compound, space group, theory, result
Ge3Sb2SeS2Te3, Cm, r2SCAN, average nearest-neighbor distance around Se (CN = 2) 2.713 angstrom; average nearest-neighbor distance around S (CN = 2) 2.535 angstrom
Be2CdZnSe4, Cm, PBEsol, average nearest-neighbor distance around Se (CN = 2) 2.270 angstrom
Sb₈Te₄SeS₇, "Pm, no. 6", PBE+D3(BJ), average nearest-neighbor distance around Se (CN = 2) 2.718 angstrom; average nearest-neighbor distance around Te (CN = 2) 2.940 angstrom
BiSb3SSe5, Cm, PBE+D3(BJ), average nearest-neighbor distance around Se (CN = 2) 2.772 angstrom